DFT results

crystal & symmetry & system & functional & result \\
\hline
L11 CuNi & - & -2.4% [1$\bar{1}$00] uniaxial strain, lateral dimensions fixed & PET-MAD-S 1.6 (machine-learned potential) & E$_{strain}$ 6.751 meV atom⁻¹; tension-positive uniaxial stress -8.651 GPa \\
ordered PbZr$_{0.5}$Ti$_{0.5}$O$_{3}$ & #25 & strained +3.38% in shear between [100] and [001] & LDA & E$_{strain}$ -0.096 meV atom⁻¹; shear stress component 0.941 GPa \\
CrZrHfN$_{3}$ & #156 & +1.5% strain applied along the [1$\bar{1}$00] axis & PET-OMat-S (machine-learned potential) & E$_{strain}$ 2.623 meV atom⁻¹; tension-positive uniaxial stress 5.121 GPa \\
Zn$_{2}$MgO$_{3}$ & #156 & +2.4% (0001) biaxial strain & rigid-ion Morse (force field) & E$_{strain}$ 5.526 meV atom⁻¹; mean in-plane normal stress in the tension-positive convention 2.578 GPa \\